N1 Nb1 (P-6m2, No. 187), substitutional cadmium impurity at the nitrogen site, chemical potentials bounded by the elemental phases or spontaneous vacancy formation, competing compounds not considered; DFT (r2SCAN) (remark: not checked against measurements; a structure wasn't relaxed in its final electronic state); Cd impurity formation energy in the Nb-rich limit, referenced to bulk Cd: 10.24 eV; Cd impurity formation energy in the N-rich limit, referenced to bulk Cd: 12.90 eV
m-HfO2, substitutional strontium impurity at the hafnium site paired with a substitutional zirconium impurity at the hafnium site, charge -1, spin 1/2, about C1 symmetry, nucleus: Zr with 7 O at 1.94 to 2.29 Å, part of the defect, 3.84 Å from the atom with the most spin; r²SCAN on HSE06 geometries; quadrupole interaction constant eQV_zz/h for zirconium-91: 35.8 MHz; spin-up minus spin-down electron count in the atom's Voronoi cell: 0.000 electrons
clean Y2O3(111), bixbyite (D5_3) structure, ligand transfer O* + SO2Cl2 → O-SO2Cl* + Cl*, which hands Cl to a top Y atom (originally bonded to 5 O), surface unit cell of 1.94 nm²; transition-state theory on RPBE//r²SCAN+rVV10 (remark: not checked against measurements; a barrierless path may exist; a higher saddle may lie on the way; the saddle covers only a later part of the step); log10 of the gas-surface reaction rate per open site in s⁻¹ at 1 Torr and 350 °C, gas phase as the initial state: -4.1
otherwise bare GaP(110), reaction In(CH3)2* → InCH3* + CH3* (decomposition of an adsorbed fragment; the group's CH3 moves to a surface Ga atom that is three or more bonds from its site, and its In atom bonds to a surface Ga atom that is three or more bonds from its site) at two bonded surface atoms (Ga-CH3 and P-In(CH3)2), surface cell area 1.25 nm²; transition-state theory on r²SCAN+rVV10 (remark: this method missed its lab check on barriers); log₁₀ of the first-order rate constant for barrier crossing at 400 °C, in s⁻¹: 8.6; log₁₀ of the first-order rate constant for barrier crossing at 550 °C, in s⁻¹: 9.2; log₁₀ of the first-order rate constant for barrier crossing at 700 °C, in s⁻¹: 9.6
alpha-Al2O3 (R-3c, No. 167), substitutional carbon impurity at the oxygen site paired with a substitutional silicon impurity at the aluminum site, charge +1, C1 symmetry, local vibrational mode: the only one, shared by the defect's C and Si; PBEsol at r²SCAN's lattice (remark: its lab check passed, but had no case like this); ν_harm: 935 cm⁻¹
reaction MoH2(cyclo[CCHCHCHCH])(Cp)* → MoH2(Cp)* + cyclo[CCHCHCHCH]* on Si-terminated hexagonal MoSi2(10-11); rev-vdW-DF2 (remark: this method puts whole depositions too far uphill); ΔE_rxn (species adsorbed separately): -0.76 eV
a Si dangling bond (backed by three O) near the interface of SiO2 on Si(001), 3.1 Å into the amorphous SiO2 from interface 1, total charge 0, reaction: Si-F + H2O → Si-OH + HF; HISS (remark: one path at one site in one model; not checked against measurements); activation barrier in the forward direction: 1.52 eV; activation energy of the reverse reaction: 1.11 eV; total-energy change from initial to final state: 0.41 eV
Si dangling bond (backed by three O) with added SH near the interface of SiO2 on Si0.5Ge0.5(001) strained to Si, in the amorphous SiO2, 3.2 Å away from interface 2; hybrid DFT (HSE06) (remark: one site in one model; shallow levels aren't counted; a lower structure may be missing; its depth differs with its charge); sole stable charge state within the Si0.5Ge0.5 band gap: 0.00 e
oxygen-doped SiGe (F-43m) with a dopant concentration of 3.7×10²⁰ atoms/cm³ (1.56% of the germanium replaced), ordered alloy, periodic array of neutral dopants, at the undoped r2SCAN lattice, site symmetry mm2, no spin-orbit coupling; LAK on r²SCAN geometries (remark: not checked against measurements); L-valley energy relative to the conduction band minimum in the undoped host: 0.451 eV; Δ(EL − Ec) of the L conduction valley on doping: 0.036 eV
non-crystalline In–Ga–Zn oxide with [In]:[Ga]:[Zn] = 2:2:1, O atom (neighbours Ga at 1.97 Å (which has 5 O), In at 2.17 Å (5 O), In at 2.32 Å (5 O), In at 2.33 Å (5 O)), undefected host, quenched structure no. 6, broadening width 1 eV, energies corrected to reproduce the experimental peak in ZnO; r²SCAN with half a core hole (remark: not checked against measurements; a learned potential made the glass); X-ray absorption cross-section σ at O K-edge peak 1 of 3: 1.19 Mb; σ_peak (O K-edge, 2nd of 3 peaks): 0.84 Mb; O K-edge XANES intensity at the top of peak 3 of 3 (as a cross section): 1.00 Mb
h-BN (P63/mmc, No. 194), nitrogen vacancy paired with a hydrogen interstitial, at the experimental lattice parameters, charge state 0; DFT (r2SCAN) (remark: such values missed their lab check); initial-state N 1s BE shift vs. the perfect crystal (avg. of 2 atoms, 2.3 Å from defect center): -0.17 eV; initial-state N 1s BE shift vs. the perfect crystal (avg. of 2 atoms, 2.5 Å from defect center): 0.40 eV; N 1s binding energy shift relative to defect-free bulk in the initial-state approximation (single atom 2.9 Å from the defect centre): -0.02 eV; N 1s binding energy shift relative to defect-free bulk in the initial-state approximation (single atom 3.0 Å from the defect centre): -0.03 eV; N 1s binding energy shift relative to defect-free bulk in the initial-state approximation (single atom 3.1 Å from the defect centre): -0.11 eV; initial-state N 1s BE shift vs. the perfect crystal (avg. of 2 atoms, 3.2 Å from defect center): -0.02 eV
cleavage of Si-C in Si(OH)3-C6H5(aq) under acid hydrolysis by H3O⁺, cluster model of an as-deposited or plasma-exposed low-k dielectric film, 1 M etchant, +3 explicit H2O, direct reaction, no adduct formed; PBE0-D3(BJ)/SMD//B3LYP-D4 (remark: this method missed its lab check; the change with temperature is unreliable; probably too high, as the hydronium must stay beside the bond); log10(k_Eyring/s⁻¹) per bond at 80 °C with 1 mol/L etchant: -6.3; log10(k_Eyring/s⁻¹) per bond at 160 °C with 1 mol/L etchant: -4.6
indium gallium oxide (amorphous, 1 In per 5 Ga), Ga atom (bonded to 4 O; 3.75 Å from the defect) at an O vacancy (charge 0; the missing O was bonded to 3 Ga; nearest metals Ga at 1.5 Å, Ga at 2.0 Å, Ga at 2.1 Å, In at 3.5 Å and Ga at 3.7 Å); HSE06 on r²SCAN geometries (remark: such values missed their lab check; a learned potential made the glass); gallium-71 quadrupolar coupling C_Q: 25.9 MHz
indium gallium oxide (amorphous, 1 In per 1 Ga), O atom (neighbours Ga at 1.84 Å (which has 4 O), Ga at 1.86 Å (4 O), In at 2.16 Å (5 O); 3.61 Å from the defect) at an O vacancy (charge +2; the missing O was bonded to 1 In and 2 Ga; nearest metals Ga at 1.8 Å, In at 1.9 Å, Ga at 2.9 Å, Ga at 3.2 Å and In at 3.7 Å); r²SCAN with half a core hole (remark: such values missed their lab check; a learned potential made the glass); O K-edge absorption onset shift relative to the same atom without the defect: 0.78 eV; O K-edge XAS spectral centroid relative to that of the same atom in the absence of the defect: -0.07 eV
the gas-phase reaction In(Me-amd)3 → In(Me-amd)2 + Me-amd, Me-amd: N,N'-dimethylacetamidinato; a collision-limit estimate on ωB97M(2)//PBE0-D3(BJ) (remark: not checked against measurements); log10 of the upper-bound first-order rate constant (s⁻¹) in the high-pressure limit at 200 °C: -15.9; log10 of the upper-bound first-order rate constant (s⁻¹) in the high-pressure limit at 300 °C: -9.5; log10 of the upper-bound first-order rate constant (s⁻¹) in the high-pressure limit at 400 °C: -4.9
gallium zinc oxide (amorphous, 2 Ga per 1 Zn), O atom (bonded to 2 Ga and 1 Zn at 1.84 to 2.02 Å), quenched sample no. 7, free of defects; r²SCAN with semicore states (remark: such values missed their lab check; a learned potential made the glass); ¹⁷O QCC (C_Q): 6.29 MHz
one Y adatom on free-standing monolayer 1H-MoS2 with one Mo replaced by Re, at its adsorption site; r²SCAN+rVV10; Bader charge of Y: 1.77 e; Hirshfeld spin population of Y, N↑ − N↓: 0.00 μ_B; total magnetization: 0.0 μ_B; distance of closest approach between Y and S atoms: 2.42 angstrom; distance of closest approach between Y and Re atoms: 2.98 angstrom
the reaction Ir(CH2CHCH2)* + O* → Ir(CH2CHCH)* + OH* on Ir(100); RPBE//rev-vdW-DF2; transition-state energy relative to the separately adsorbed reactants: 0.84 eV
pristine copper (100) substrate, surface Cu atom (bonded to 8 Cu, and to N of the adsorbate; 0.1 Å above the adsorbate-free surface's top heavy atom; one of 2 alike) beside the adsorbed product of the step NH3 → NH2* + H* (NH3 dissociates at a bond to H), areal coverage of 0.99 per square nanometer; r²SCAN ΔSCF on r²SCAN+rVV10 geometries (remark: the product may have lower forms); binding energy of the Cu 2p3/2 photoemission line (zero at the Fermi level, calibrated using one measured line): 932.37 eV; ΔBE(Cu 2p3/2) vs. the substrate peak: -0.43 eV; initial-state component of the Cu 2p3/2 binding energy shift with respect to the substrate line: -0.34 eV; Cu 2p3/2 core-level shift from the substrate line (final-state part only): -0.09 eV
Cl-covered Si(111) with one Cl adsorbed on each first-layer Si atom, recoil ejection of Cl from the surface, kick 50° from the outward normal at a random open azimuth to the outermost Cl, which has 1 Cl-Si bond to the surface, 1.15 nm² cell at 0 K; PBEsol on r²SCAN geometries (remark: the same calculation in r2SCAN missed its lab check on differences between elements' cohesive energies); unrelaxed removal energy of neutral Cl (all atoms fixed): 4.29 eV
wurtzite AlN, substitutional calcium impurity at the aluminum site paired with a hydrogen interstitial, charge 0, atom: N with 1 H at 1.02 Å, 3 Al at 1.93 to 1.94 Å and 1 Ca at 2.23 Å, 1.0 Å from the defect; r²SCAN ΔSCF (remark: such values missed their lab check); N 1s core-level shift relative to the perfect crystal: 1.31 eV; initial-state N 1s binding-energy shift with respect to the pristine crystal: 1.04 eV; core-hole screening component of the nitrogen 1s XPS chemical shift vs. the defect-free crystal: 0.27 eV
hydroxylated hexagonal La2O3(0001), with 10.0 OH per nm², reaction OH* + aniline → NHPh* + H2O (surface group's replacement), 1.20 nm² cell; RPBE//r²SCAN+rVV10 (remark: not checked against measurements; a higher saddle may lie on the way; the barrier may be largely the molecule's release from another site; the product isn't quite the equation's; the saddle covers only part of the step; the saddle may be that of another motion); ΔE‡ measured from the infinitely separated reactants: 1.20 eV; reverse barrier from the adsorbed products: 0.25 eV
Sc-substituted polar orthorhombic HfO2 with Sc on 6.25% of cation sites and 1.56% of the O sites vacant to compensate it, Hf30Sc2O63 SQS (one configuration), (111) film strained biaxially by +3%, collective polarization reversal, anions crossing the cation planes, Pbcm-mediated; HSE06 on r²SCAN+rVV10 geometries; calculated energy band gap (at the transition state): 4.94 eV
uncoated MgO(100) substrate, ordered monolayer of the amine C10H6F17N (R-NH2 → RNH2*, R = 1H,1H,2H,2H-perfluorodecyl), 3.79 × 10¹⁴ molecules/cm², 2 per cell; BEEF-vdW on rev-vdW-DF2 geometries (remark: this kind of calculation missed its lab check; such changes were mostly too negative); Φ_coated − Φ_uncoated (step in E_vac at zero band bending): -0.38 eV
interstitial O in a stack of amorphous HfO2 and amorphous SiO2 between TiN(001) electrodes with 1.7 more O per nm², 10.9 Å from the electrode's outer plane at interface 2 (with the amorphous SiO2) and 0.1 Å from the boundary between the oxides, in the amorphous HfO2, 8.6×10¹³ per cm²; LAK (remark: one site in one model; the defect moves or rebonds away from this site); equilibrium defect charge state at the electrode's Fermi level: -2 e; defect-to-electrode electron transfer (Bader charge analysis): -0.97; Bader partial charge of O: -1.54 e
SiO2(101) (α-cristobalite, 4.9 single silanols/nm²), band of the Si-O stretch of O bonded to Mo and Si (mixed with the rock of CH3 bonded to N; one mode per cell) at the reacting site after the step O-H* + Mo(NtBu)2(NMe2)2 → O-Mo(NtBu)2(NMe2)* + HNMe2, 1.6 nm² supercell; DFT-PBEsol (remark: not checked against measurements; the product may have lower forms; rough, from few k-points); integrated IR absorption intensity per cell, summed over both in-plane polarisations: 170 km/mol
displacement of 2 H2O from [Sn(NH2OH)(H2O)4]²⁺(aq) by NH2OH(aq) to form [Sn(NH2OH)2(H2O)2]²⁺(aq), ligand, in any protonation state: hydroxylamine; ωB97M-V/C-PCM//B3LYP-D4 with no outer waters (remark: the same calculation in ωB97M-V/SMD missed its lab check); lg K for complex formation at 25 °C: 3.0
gas-phase reaction Hf(CH3)2Cp2 + cyclo[OSiH2OSiH2OSiH2OSiH2] → Hf(OSiH2OSiH2OSiH2OSiH2(cyclo[CHCHCHCHCH]))(CH3)2Cp, second reactant: a molecular model of a siloxane ring of four Si; surface modeled: silica; ωB97M-V//ωB97X-D3(BJ) (remark: not checked against measurements); H(products) − H(reactants) at 298 K: 62.4 kJ/mol; ΔrG(100 °C, 1 bar): 124.4 kJ/mol; ΔrG(200 °C, 1 bar): 142.4 kJ/mol; ΔrG(300 °C, 1 bar): 160.3 kJ/mol; ΔrG(400 °C, 1 bar): 178.3 kJ/mol
surface reaction RuHF4* + H* ⟶ RuF4* + H2* on the Ru(0001) slab; rev-vdW-DF2 (remark: this method missed its lab check; the saddle has no imaginary mode on a rigid slab); transition-state energy relative to the separately adsorbed reactants: 1.00 eV
HfZrO4 (Cmmm), Ag on Zr's site; G₀W₀@r²SCAN + r²SCAN relaxation energies (remark: less sure for a partly filled d or f shell; the host's gap may be too narrow; not converged with the cell's size; not checked against measurements); charge-state transition level (2-/3-) referenced to the VBM: 2.86 eV
zircon-type ZrSiO4, hydrogen interstitial paired with a hydrogen interstitial, charge +1, spin 1/2, about C1 symmetry, nucleus: Zr with 8 O at 2.16 to 2.49 Å, with the most spin; r²SCAN on HSE06 geometries (remark: this charge is never the stable one); spin-up minus spin-down electron count in the atom's Voronoi cell: 0.662 electrons
gas-phase dissociative ionization e⁻ + BMe3(PMe3) → BMe3 + PMe3⁺ + 2 e⁻; ωB97M-V//ωB97X-D3(BJ) (remark: not checked against measurements); thermodynamic threshold energy at 0 K: 8.46 eV